DFT results

Hf5 Pd1 Sb3 (space group P6₃/mcm); r²SCAN; real part of the dielectric constant at a wavelength of 633 nm 2.3; imaginary part of the dielectric function at 633 nm 22
B2 RuGa (space group Pm3̄m); r²SCAN; real part of the dielectric constant at a wavelength of 633 nm 0.16; imaginary part of the dielectric function at 633 nm 4.1
Ca1 Pd2 Y1 (space group P4/mmm); r²SCAN; real part of the dielectric constant at a wavelength of 633 nm -9.5; imaginary part of the dielectric function at 633 nm 8.4
Li2 Pt1 Sb1 (space group F4̄3m); r²SCAN; real part of the dielectric constant at a wavelength of 633 nm -2.2; imaginary part of the dielectric function at 633 nm 1.6
La2Pd6Ge (space group C2/m); r²SCAN; real part of the dielectric constant at a wavelength of 633 nm -0.78; imaginary part of the dielectric function at 633 nm 17
Ga6 Sn1 Zn1 (space group P1̄); r²SCAN; real part of the dielectric constant at a wavelength of 633 nm -26; imaginary part of the dielectric function at 633 nm 34
Ga1 S2 Te1 Y4 (space group P2/m); r²SCAN; real part of the dielectric constant at a wavelength of 633 nm 0.28; imaginary part of the dielectric function at 633 nm 9.5
Sc2 Sn1 Te1 (space group I4₁/amd); r2SCAN+rVV10; real part of the dielectric constant at a wavelength of 633 nm 5.0; imaginary part of the dielectric function at 633 nm 15
Sc2RhAu (space group P4/mmm); r²SCAN; real part of the dielectric constant at a wavelength of 633 nm -2.8; imaginary part of the dielectric function at 633 nm 7.5
Cu1 Rh2 (space group P3̄m1); r²SCAN; real part of the dielectric constant at a wavelength of 633 nm -24; imaginary part of the dielectric function at 633 nm 24
CaY4Cu5 (space group P4/mmm); r²SCAN; real part of the dielectric constant at a wavelength of 633 nm -3.6; imaginary part of the dielectric function at 633 nm 5.1
As2 Cu2 La1 (space group P4/nmm); r²SCAN; real part of the dielectric constant at a wavelength of 633 nm 9.3; imaginary part of the dielectric function at 633 nm 22